Computed values

formula	space group	case	theory	remark	result
O vacancy with added NH near the interface of amorphous Al2O3 on bixbyite In2O3(001)	-	0.0 Å from interface 1, on the bixbyite In₂O₃ side	HISS	one site in one model; shallow levels aren't counted	stable charge with the Fermi level at the VBM of bixbyite In2O3 2 e; stable charge with the Fermi level at the CBM of bixbyite In2O3 0.00 e
tantalum nitride TaN	P6̄m2, hexagonal	structure type WC, [0001] tensile test at a constant 8 GPa confining pressure, otherwise relaxed, stress and strain zeroed after hydrostatic loading	DFT (r2SCAN)	past the first instability in r2SCAN	shortest Ta-N distance (among the unstrained crystal's neighbours, at the highest stress) 2.51 Å; longest Ta-N distance (among the unstrained crystal's neighbours, at the highest stress) 2.51 Å
hydroxylated m-HfO₂(1̄11) (2.3 terminal OH and 2.3 μ-OH per nm²)	-	band of the skeletal bend at C bonded to two C and N (mixed with the Hf-N stretch of NH bonded to C and Hf; skeletal bend at Hf bonded to N and six O; the 4th highest in wavenumber of 4 such; one mode per cell) at the reacting site after the step OH* + aniline → NHPh* + H2O, 1.3 nm² supercell	rev-vdW-DF2	such values missed their lab check in r2SCAN+rVV10; the product may have lower forms; less sure, as it couples to atoms that were held	harmonic wavenumber 352 cm-1
aqueous cleavage of the Ga-O bond of [Ga(H2O)5-OH2]³⁺ by water	-	+3 explicit H2O, pure H2O, H2O exchange	DLPNO-CCSD(T)/CBS//B3LYP-D4 plus ωB97M-V/SMD solvation	this method missed its lab check; continuum solvation is poor at so high a charge; ωB97M-V's barriers on metals are below measured ones	Gibbs energy barrier at 25 °C (largest rise from the reactants or any minimum reached first) 49.2 kJ/mol; log10 of the Eyring rate per bond in s⁻¹ (25 °C, in pure water) 4.2
amorphous In-Ga-Zn oxide (In:Ga:Zn = 1:2:1)	-	O atom (bonded to 3 In; 3.07 Å from the defect) at an O vacancy holding one H (charge +1; as H on metal; the missing O was bonded to 1 In and 2 Ga; nearest metals Ga at 1.9 Å, In at 2.0 Å, Ga at 2.9 Å, In at 3.1 Å and Zn at 3.3 Å)	DFT (r2SCAN)	such values missed their lab check; a learned potential made the glass; includes a lasting rearrangement of the glass	quadrupole coupling C_Q of ¹⁷O 5.90 MHz; field-gradient asymmetry η 0.30
rhodium silicide Rh₂Si	Pnma, orthorhombic	(111) surface, outer planes as cut: Rh/Si/Si/Rh at depths of 0.0/0.6/0.8/0.9 Å, axes: 5.5 × 3.9 × 7.4 Å	r²SCAN+rVV10//rev-vdW-DF2	not checked against measurements	surface energy (at mid-range chemical potentials) 2.4 J/m²
reaction MoO2Br2(g) + 2/9 (CH3)3CNH2(g) → Mo(s) + 8/9 CO2(g) + 1/9 N2(g) + 2 HBr(g) + 2/9 H2O(g)	-	-	ωB97M(2) with measured sublimation enthalpies	the same calculation in ωB97M-V missed its lab check	reaction enthalpy at 298 K 1.12 eV
Ta at the (10-11)[1-210] symmetric tilt grain boundary in hcp Ru	-	substituting for Ru, 7.6 solute atoms per nm²	PBEsol + Landauer transport	the same calculation in r2SCAN missed its lab check on pure metals' clean boundaries; may not be converged	specific resistance added to the clean boundary's 0.422 fΩ m²; specific resistance 0.705 fΩ m²; mean electron reflection probability 53.3 %; Landauer conductance per area 0.7558 ×10¹⁵ S/m²
wurtzite Al0.67Sc0.33N with Gd on 4.17% of the cation sites	-	stress-free, one quasi-random Al30Sc16Gd2N48 cell, uniform polarization reversal through the layered hexagonal structure	r²SCAN+rVV10	4f levels left out	volume per cation site (at the transition state) 22.57 Å³; c/a ratio (at the transition state) 1.275; calculated band gap (at the transition state) 1.7 eV
gas-phase reaction Se(NEtMe)2 + H2O → Se(NEtMe)(OH) + HNEtMe	-	-	transition-state theory on ωB97M-V//PBE0-D3(BJ)	not checked against measurements; the barrier from the reactants' complex may be much higher	log10 of the rate per molecule in s⁻¹ under 100 Pa of the co-reactant (200 °C) -11.9; log10 of the rate per molecule in s⁻¹ under 100 Pa of the co-reactant (300 °C) -9.5; log10 of the rate per molecule in s⁻¹ under 100 Pa of the co-reactant (400 °C) -7.7
AlP	F-43m	Sn on Al's site at the intrinsic stacking fault on (111), charge +1, relative to its site in the bulk on the polar fault's lower-energy side	PBEsol on rescaled r²SCAN geometries (VASP)	not checked against measurements; uncertain by about 0.005 eV from the potential step across the fault	site energy (0.4 Å from the fault's middle towards the cation face, in hexagonal stacking) 0.042 eV; site energy (2.8 Å from the fault's middle towards the anion face, in hexagonal stacking) 0.053 eV; site energy (3.6 Å from the fault's middle towards the cation face, in cubic stacking) 0.023 eV
ordered Hf₀.₅Zr₀.₅O₂	Pc, monoclinic	oxygen vacancy defect, at an O site coordinated by 2 Hf and 2 Zr (mean distance 2.19 Å), magnetic moment 1 μB in charge state +1 and 0 μB in charge state 0, metastable configuration in charge state +1	HISS	this method missed its lab check	transition level above valence band (+1/0) 4.49 eV; transition level below conduction band (+1/0) 2.00 eV